First-principles data

Task: estimate the DFT-r2SCAN result for an In atom (bonded to 6 O at 2.12 to 2.30 Å) (the higher in coupling of 2 such) in amorphous In-Zn oxide (In:Zn = 2:1) (defect-free, quenched sample 8) (remark: such values missed their lab check, which had only other elements; a learned potential made the glass).
Answer: quadrupole coupling C_Q of ¹¹⁵In 190 MHz and field-gradient asymmetry η 0.55

Task: estimate the DFT-r2SCAN result for an In atom (bonded to 6 O; 3.95 Å from the defect) at an O vacancy (charge +2; the missing O was bonded to 3 In; nearest metals In at 2.1 Å, In at 2.2 Å, In at 2.5 Å, In at 3.4 Å and In at 3.8 Å) in glassy In2O3 (remark: such values missed their lab check, which had only other elements; a learned potential made the glass).
Answer: quadrupole coupling C_Q of ¹¹⁵In 162 MHz and field-gradient asymmetry η 0.88